Simulation summary

| Crystal | Symmetry | Functional | Result |
|---|---|---|---|
| ZnVY<sub>2</sub>N | P4/mmm | r2SCAN meta-GGA | ρλ along the worst axis 35.8 ×10⁻¹⁶ Ω m²; current spin polarisation P -23 % |
| trigonal platinum dibismuthide | P31m | r2SCAN+rVV10 | ρλ along the worst axis 34.3 ×10⁻¹⁶ Ω m² |